Computed values

When Zn2VN3 (space group Cmc2_1) is calculated with DFT (r2SCAN), the density is 5.40 g/cm³, the energy above competing phases is -125 meV/atom and the cohesive energy is 4.26 eV/atom.